First-principles data

NaScPd6O8 (Pm-3, cubic) by DFT-PBEsol (remark: doubtful) => mean distance from the Sc site to its 8 nearest neighbours 2.298 Å
Sc2TaNbO8 (C2) by DFT-PBE => mean distance from the Sc site to its 8 nearest neighbours 2.263 Å